Calculated properties

We ran DFT (PBEsol) on the type-B close-packed step edge with a triangular microfacet on the Ti-terminated (111) face of TiN in No. 225 (step one layer high on the unreconstructed (332) vicinal surface (terrace width 13.8 Å), edge termination lowest in PBEsol energy at midway μ, least-coordinated atom Ti, 3-fold, N-rich by 0.67 atoms per period relative to bulk and terrace stoichiometry) (remark: such dipoles came out smaller than the few measured ones) and found that its step dipole per period along the edge (positive values lower the work function) is 0.419 D.